Simulation summary

formula & symmetry & system & method & remark & result \\
\hline
Sr2(CN2)Cl2 & C2/m & interstitial Cl, in the growth that favours it most & r²SCAN with HSE06 band edges & further charges may be stable & formation energy with Fermi level at valence band top (charge +1) 3.88 eV; formation energy with Fermi level at valence band top (charge 0) 3.46 eV; formation energy with Fermi level at valence band top (charge -1) 4.61 eV \\
C$_{2}$H$_{8}$NNaO$_{6}$P$_{2}$ & P-1 & H-site vacancy (V$_{\mathrm{H}}$), 2i position, fractional coordinates 0.25, 0.92, 0.98 & r²SCAN+rVV10 with HSE06 band edges & - & transition level above valence band (+1/-1) 2.09 eV; transition level below conduction band (+1/-1) 5.14 eV \\
ordered GaSb$_{0.5}$P$_{0.5}$ & I-42d & O substituting for Sb (O$_{\mathrm{Sb}}$) & r²SCAN with HSE06 band edges & further charges may be stable & transition level above valence band (+1/-1) 0.62 eV; transition level below conduction band (+1/-1) 0.97 eV \\
delta-tantalum(III) nitride & Fm-3m & dilute Ba substituting for Ta (Ba$_{\mathrm{Ta}}$) & r2SCAN meta-GGA & - & heat of solution at saturation 1.64 eV; change of volume 21.3 Å³ per solute atom \\
Ge1 Ir1 V1 & F-43m & (1 0 0)-oriented surface, VGe-terminated, with Ir beneath, from the bulk band edges & r2SCAN meta-GGA & - & ionization potential 4.48 eV \\
Li6Nb2O7 & P-1 & (001) surface, ending in Li over O & r2SCAN meta-GGA & The ionisation energy lies outside the usual range, so it may be wrong & tensile surface stress averaged over directions 0.5 N/m \\
Hf1 Na2 O7 Si2 & P-1 & Al substituting for Si (Al$_{\mathrm{Si}}$), most favourable growth environment for this defect, position 2i, (x, y, z) = (0.27, 0.85, 0.85) & r²SCAN with HSE06 band edges & - & formation energy with Fermi level in mid gap 0.10 eV \\
Ag2 As1 Cu1 S4 & I-4 & Ag-site vacancy (V$_{\mathrm{Ag}}$), 2c position, (x, y, z) = (0, 0.5, 0.25), growth chemical potentials minimizing the defect's E$_{form}$ & r²SCAN with HSE06 band edges & - & formation energy with Fermi level in mid gap 0.30 eV \\